Calculated properties

At the PBEsol level, half-Heusler MgAuSn (F$\bar{4}$3m) (wavelength: 633, thickness: 10) shows a lowest plasma energy E$_{p}$ over electric-field directions of 6.63 eV, a ratio of the second-largest to the largest principal plasma energy of 1, a hyperbolic window width ΔE of 0.00 eV and a difference in %R between polarizations (λ = 633 nm) of 0 points. At the r2SCAN level, ScHfN$_{2}$ (P4/mmm) shows a lowest plasma energy E$_{p}$ over electric-field directions of 6.71 eV, a solar absorptance α$_{s}$ (flat surface) of 24 %, a localised surface plasmon Q factor (−ε$_{1}$/ε$_{2}$) for 633 nm light of 6.35, a R(633 nm) of 90 %, a visible light transmittance of a film 10 nm thick of 89 % and a difference in %R between polarizations (λ = 633 nm) of 6 points. At the r²SCAN+rVV10 level, KNa$_{2}$Ni$_{2}$N$_{2}$ (Immm) shows a lowest plasma energy E$_{p}$ over electric-field directions of 0.82 eV, a solar absorptance α$_{s}$ (flat surface) of 60 %, a localised surface plasmon Q factor (−ε$_{1}$/ε$_{2}$) for 633 nm light of 0.75, a R(633 nm) of 40 %, a visible light transmittance of a film 10 nm thick of 88 % and a difference in %R between polarizations (λ = 633 nm) of 80 points. At the PBEsol level, MgNiB (Pnma) (wavelength: 250, thickness: 10) shows a lowest plasma energy E$_{p}$ over electric-field directions of 2.88 eV, a ratio of the second-largest to the largest principal plasma energy of 0.74, a R(250 nm) of 51 %, a localised surface plasmon Q factor (−ε$_{1}$/ε$_{2}$) for 250 nm light of 0.62, a lightness index L* of 80 and an a* value of -1. According to r2SCAN, Ba$_{2}$BiSnO$_{6}$ (Fm$\bar{3}$m) has a lowest plasma energy E$_{p}$ over electric-field directions of 2.89 eV, a solar absorptance α$_{s}$ (flat surface) of 72 % and a visible light transmittance of a film 200 nm thick of 31 %. At the PBEsol level, Mg3Pd3GeSb2 (Imm2) (wavelength: 633, thickness: 10) shows a lowest plasma energy E$_{p}$ over electric-field directions of 5.18 eV, a width of the transparency window above the lowest plasmon of 0.00 eV, a R(633 nm) of 71 %, a localised surface plasmon Q factor (−ε$_{1}$/ε$_{2}$) for 633 nm light of 1.92, a lightness index L* of 61 and an a* value of 48. At the r2SCAN level, CuAu-type LiBi shows a lowest plasma energy E$_{p}$ over electric-field directions of 5.59 eV, a solar absorptance α$_{s}$ (flat surface) of 17 %, a localised surface plasmon Q factor (−ε$_{1}$/ε$_{2}$) for 250 nm light of 0.21, a R(250 nm) of 39 %, a visible light transmittance of a film 10 nm thick of 62 % and a difference in %R between polarizations (λ = 250 nm) of 18 points. According to r2SCAN, Ti$_{3}$S$_{4}$ (P6$_{3}$/m) has a lowest plasma energy E$_{p}$ over electric-field directions of 1.65 eV, a solar absorptance α$_{s}$ (flat surface) of 54 %, a visible light transmittance of a film 200 nm thick of 0.0 % and a ratio of the second-largest to the largest principal plasma energy of 1. At the PBEsol level, CaCdSn$_{2}$ (P4/mmm) (wavelength: 532, thickness: 10) shows a lowest plasma energy E$_{p}$ over electric-field directions of 6.96 eV, a R(532 nm) of 73 %, a localised surface plasmon Q factor (−ε$_{1}$/ε$_{2}$) for 532 nm light of 1.17, a lightness index L* of 89, an a* value of 1 and a CIE 1976 colour parameter b* of 3. At the r2SCAN level, YZrN$_{2}$ (I4$_{1}$/amd) shows a lowest plasma energy E$_{p}$ over electric-field directions of 5.71 eV, a solar absorptance α$_{s}$ (flat surface) of 32 %, a localised surface plasmon Q factor (−ε$_{1}$/ε$_{2}$) for 633 nm light of 3.43, a R(633 nm) of 80 % and a luminous transmittance T$_{lum}$ at a film thickness of 10 nm of 91 %. According to r2SCAN, NaSb (P4/mmm) has a lowest plasma energy E$_{p}$ over electric-field directions of 2.87 eV, a solar absorptance α$_{s}$ (flat surface) of 28 %, a localised surface plasmon Q factor (−ε$_{1}$/ε$_{2}$) for 250 nm light of 0.48, a R(250 nm) of 44 %, a visible light transmittance of a film 10 nm thick of 75 % and a difference in %R between polarizations (λ = 250 nm) of 1 points. According to r2SCAN, ordered MgIn$_{0.5}$Ga$_{0.5}$ (P4/mmm) has a lowest plasma energy E$_{p}$ over electric-field directions of 9.03 eV.